Within r2SCAN+D4, ScSbO3 (R-3) is found to have a Sb-s weight at the VB edge of 21 %.
Within r2SCAN+D4, AlSbO3 (R-3) is found to have a Sb-s weight at the VB edge of 24 %.
Within r2SCAN+D4, stibioclaudetite (SbAsO3) is found to have a Sb-s weight at the VB edge of 8 %.
USb2O6 (C2/m) was studied in r2SCAN+D4, where its Sb-s weight at the VB edge equals 27 %.
Within r2SCAN+rVV10, SbF3 (antimony(III) fluoride) (C2/m) is found to have a Sb-s weight at the VB edge of 42 %.
SbAsO4 (P21/m) was studied in r2SCAN+D4, where its Sb-s weight at the VB edge equals 25 %.